DFT results

amorphous SiO2 with 2.1 OSiMe3 and 2.1 OH per nm², etch step (*O)3Si(OSi(CH3)3) + HF(g) + NH3(g) → (*O)3SiF + NH3(g) + Si(CH3)3(OH)(g) (HF replacing OSi(CH3)3, with NH3 as the proton's relay), at the Si that starts bonded to O at 1.59, O at 1.61, O at 1.65 and O at 1.65 Å, whose 1.59 Å bond breaks, 1.45 nm² cell / r2SCAN+rVV10 (remark: one patch of a glass that a learned potential made; one site of one small amorphous model) / position of the slab's highest filled level prior to reaction, with the vacuum level set to zero: -7.00 eV / vacuum-referenced lowest unoccupied eigenvalue of the slab prior to the step: -1.40 eV / vacuum-aligned highest occupied level of the product slab, free of gaseous products: -7.17 eV / lowest unoccupied energy level of the slab relative to vacuum after the reaction step and removal of any gaseous product: -1.48 eV